Simulation summary

crystal; case; functional; remark; result
tetragonal (P42/nmc) phase of Hf0.5Zr0.5O2 doped with La on 6.25% of cation sites, with 1.56% of the O sites vacant for charge compensation; 0 GPa, Hf15Zr15La2O63 quasirandom supercell, single configuration; HSE06; "not checked against measurements; the tetragonal cell is distorted, and is tetragonal only on average"; "shortest axis of the pseudocubic unit cell 5.123 Å; length of the middle pseudocubic axis 5.123 Å; longest cell edge in the pseudocubic setting 5.209 Å"
the gas-phase reaction [InF3]2 → 2 InF3; -; a collision-limit estimate on ωB97M-V//PBE0-D3(BJ); not checked against measurements; "log10 of the upper-bound first-order rate constant (s⁻¹) in the high-pressure limit at 200 °C -3.7; log10 of the upper-bound first-order rate constant (s⁻¹) in the high-pressure limit at 300 °C 0.1; log10 of the upper-bound first-order rate constant (s⁻¹) in the high-pressure limit at 400 °C 2.8"